compound & case & theory & remark & principal component of A(¹⁷⁷Hf) with the smallest absolute value [MHz] & ¹⁷⁷Hf A-tensor eigenvalue of intermediate magnitude [MHz] & largest-magnitude principal value of the ¹⁷⁷Hf hyperfine tensor [MHz] \\
\hline
monoclinic HfO$_2$ & defect pair of Ca substituting for Hf and a vacant O site (CaHf–VO), charge -1, spin 1/2, on the O site with 3 Hf at a mean 2.08 Å, about C1 symmetry, nucleus: Hf with 7 O at 2.04 to 2.25 Å, 3.38 Å from the atom with the most spin & HSE06 & hardly checked against measurements for such a metal; the orbital term is left out, and may be large; the isotropic part lacks core polarization & 17.1 & 17.8 & 18.9 \\